Simulation summary

At the one-shot HSE06 on r²SCAN+rVV10 orbitals and geometries level, a freestanding (001)-oriented monoclinic Hf0.5Zr0.5O2 (P21/c) thin film with a thickness of 6 cation layers (Hf and Zr in alternate planes, with 2 H2O taken up on each face per 27 Å² cell) (remark: not checked against measurements) shows an E − E_ref (ref.: bulk monoclinic P21/c with isolated H2O at 0 K) of 8.4 meV per cation and an E_rel of the parent crystal (reference: bulk monoclinic P21/c) of 0.1 meV per cation.

According to r²SCAN on r²SCAN+rVV10 geometries, an isolated slab with 2 metal-atom layers built from bulk ferroelectric Pca21 ZrO2 in the (100) orientation (polar axis c, with 2 H2O taken up on each face per 26 Å² cell) (remark: not checked against measurements) has an E − E_ref (ref.: bulk monoclinic P21/c with isolated H2O at 0 K) of -54.1 meV per cation and an E_rel of the parent crystal (reference: bulk monoclinic P21/c) of 50.0 meV per cation.

According to r²SCAN on r²SCAN+rVV10 geometries, an isolated slab with 8 metal-atom layers built from bulk ferroelectric Pca21 HfO2 in the (100) orientation (polar axis c, with 2 H2O taken up on each face per 25 Å² cell) (remark: not checked against measurements) has an E − E_ref (ref.: bulk monoclinic P21/c with isolated H2O at 0 K) of 41.7 meV per cation and an E_rel of the parent crystal (reference: bulk monoclinic P21/c) of 61.7 meV per cation.